DFT results

A (110) slab of tetragonal CaHf4Zn5 (P4/mmm, tetragonal) (d_slab = 9.4 Å) was studied in HSE06, where its computed bandgap equals 0.00 eV.

orthorhombic MnGaB (Cmmm, orthorhombic) was studied in PBEsol (remark: without LO-TO splitting), where its highest-frequency Γ mode without LO–TO splitting equals 969 cm⁻¹.

Within r²SCAN+SOC, a (100) slab of orthorhombic Rh3In (Pmmn, orthorhombic) (d_slab = 4.5 Å) is found to have a vacuum work function of 4.71 eV.

The (110) surface of TaFe (Pm-3m) (10.7 Å film) was studied in HSE06, where its magnetic moment equals 0.52 μ_B/atom.